{"formula": "hydroxylated α-cristobalite SiO2(101) (single silanols, 4.9 OH/nm²)", "case": "reaction O-H* + InMe2(dmp) → O-InMe(dmp)* + CH4 (first ligand exchange; dmp = 3-dimethylaminopropyl), simulation cell of area 1.63 nm²", "xc": "RPBE//r2SCAN+rVV10", "remark": "not checked against measurements; includes a rearrangement after desorption", "ΔE for desorption of the volatile product [eV]": -0.62}
{"formula": "Ta(cyclo[CCHCHCHCH])(CO)4 adsorbed on N-terminated ε-TaN(10-11)", "xc": "rev-vdW-DF2", "remark": "an adsorbate's ring lies on the surface, and has nearly left its metal; some starts fell apart, so it may be short-lived", "sum of net atomic Bader charges over the adsorbate [e]": -2.08, "work-function difference between the surface with and without the adsorbate, one adsorbate per 1.96 nm² [eV]": 0.21, "highest harmonic vibrational frequency of the adsorbate [cm⁻¹]": 3145}
{"formula": "first transition state in the aqueous oxidation of the Si-H bond of Si-H at a corner of a ten-atom cage cut from silicon and capped with H, as on a (111) face (a cluster model of silicon) by H2O2 with F⁻", "case": "3 further explicit waters, etchant at 1 mol/L, its parts already together, multistep oxidation; at this point: Si-O forms and 2 H transfers", "xc": "B3LYP-D4/C-PCM", "internuclear distance of the scissile Si–H bond to the leaving group [angstrom]": 1.487, "magnitude of the imaginary frequency ν‡ [cm⁻¹]": 111, "d(Si–O) of the forming bond [angstrom]": 2.389, "∠(incoming group···central atom–leaving group) [°]": 78}
{"formula": "clean Al(111) single-crystal surface", "case": "ordered monolayer of the thiol C11H22S (R-SH → RS* + ½ H2, R = undec-10-enyl), 3.63 × 10¹⁴ molecules/cm², 1 per cell", "xc": "r2SCAN+rVV10 on rev-vdW-DF2 geometries", "remark": "not checked against measurements; a thicker slab binds a little more weakly", "energy change per molecule on reaction of the gas with the uncoated surface (negative if energy is released) [eV]": -2.03}
{"formula": "bare Si(111), with adatoms and rest atoms (2×2)", "case": "one impact of a neutral 50 eV Ar atom, incident along the normal, on a line that passes 1.28 Å from Si 1.3 Å below the top and 1.35 Å from Si 1.8 Å below the top, slab at 0 K, depths below the host's highest atom, negative above it", "xc": "r2SCAN molecular dynamics", "remark": "one trajectory, not a mean", "distance from the impinging particle to its closest neighbor after 23 fs of simulation time [angstrom]": 1.66, "distance from the impinging particle to its closest neighbor after 28.8 fs of simulation time [angstrom]": 1.73, "distance from the impinging particle to its closest neighbor after 58.7 fs of simulation time [angstrom]": 1.77, "distance from the impinging particle to its closest neighbor after 202 fs of simulation time [angstrom]": 3.10, "distance from the impinging particle to its closest neighbor after 328 fs of simulation time [angstrom]": 2.85, "distance from the impinging particle to its closest neighbor after 496 fs of simulation time [angstrom]": 3.07}
{"formula": "N2H4* + F* → NH2NH* + HF* on Ir(100)", "xc": "rev-vdW-DF2", "remark": "not checked against measurements", "ΔE of reaction with adsorbates at infinite separation [eV]": 0.08}
{"formula": "the aqueous cleavage of the Si-O bond of Si(OH)F2-OSiH3 (a cluster model of SiO2) by H2F3⁻", "case": "3 further explicit waters, etchant at 1 mol/L, associative path", "xc": "PBE0-D3(BJ)/SMD//B3LYP-D4", "remark": "this method missed its lab check", "ΔG(INT1, adduct) at 25 °C relative to separated reactants [kJ/mol]": 2.6}
{"formula": "[Pt(C3H2O4)(OH)2(H2O)2] (solvent: water)", "case": "octahedral, singlet, ligand bound by 2 carboxyl O; ligand, in any protonation state: malonate", "xc": "ωB97M-V/SMD//B3LYP-D4 with no outer waters", "q_IAO(Pt) [e]": 1.74, "malonate group charge from IAO analysis [e]": -1.24, "average IAO charge per water ligand [e]": 0.23, "average intrinsic atomic orbital (IAO) charge per OH ligand [e]": -0.48, "partial charge on the most positive H atom from intrinsic atomic orbital analysis [e]": 0.457}
{"formula": "ordered Hf0.5Zr0.5O2", "sg": "Pc", "case": "N_O-W_Hf pair, polar orthorhombic phase, Hf and Zr in alternate (001) planes, charge 0, spin 1/2, on the O site with 2 Hf and 1 Zr at a mean 2.11 Å, about C1 symmetry, nucleus: O with 1 W at 2.09 Å, 2 Zr at 2.14 to 2.28 Å and 1 Hf at 2.38 Å, 2.09 Å from the atom with the most spin", "xc": "HSE06", "a_iso(¹⁷O) [MHz]": -1.26, "A_dip(¹⁷O) (A∥ = A_iso + 2A_dip) [MHz]": -4.19, "¹⁷O nuclear quadrupole coupling e²Qq/h [MHz]": -2.22, "asymmetry parameter η": 0.59, "spin-up minus spin-down electron count in the atom's Voronoi cell [electrons]": 0.031, "p-orbital spin population in the atom's PAW sphere [electrons]": 0.008}
{"formula": "a-InGaZnO (In:Ga:Zn = 1:3:6)", "case": "Zn atom (neighbours O at 1.98, 1.99, 2.07 and 2.30 Å; H at 1.65 Å; nearest metal Zn at 2.61 Å; 1.65 Å from the defect) at interstitial H (charge -1; as H on metal; nearest metals Zn at 1.7 Å, Zn at 1.7 Å, Ga at 2.9 Å, Zn at 3.1 Å and Ga at 3.4 Å)", "xc": "LAK ΔSCF on r2SCAN geometries", "remark": "not checked against measurements; a learned potential made the glass; usually not the lowest form at this charge; without the cell's charged background, about 0.2 eV higher per unit of positive charge", "core-electron binding energy shift ΔCEBE of Zn 2p from the Zn mean in the defect-free film [eV]": -0.20}
{"formula": "W", "sg": "Im-3m", "case": "Fe on W's site at the coherent twin boundary on (112)", "xc": "r²SCAN", "remark": "not checked against measurements", "E_seg at the site nearest the fault plane, negative for binding [eV]": 0.096, "segregation energy at the lowest-energy site near the fault (negative = bound) [eV]": -0.304}
{"formula": "layer of (100)-oriented o-Hf0.5Zr0.5O2 with an amorphous SiO2 underlayer", "case": "added Al atom (bonded to 5 O at 1.81 to 1.88 Å; 2.0 Å into the orthorhombic Hf0.5Zr0.5O2 from the interface) at an O vacancy with 2 Al in place of Zr and Hf beside it (charge -2; 0.8 Å into the orthorhombic Hf0.5Zr0.5O2 from the interface) in a stack", "xc": "HSE06", "remark": "one small model of the interface; the alloy is an ordered stand-in; includes a wider rearrangement of the stack; atoms move off their sites", "IAO atomic charge of aluminum in the electronic ground state [e]": 1.22}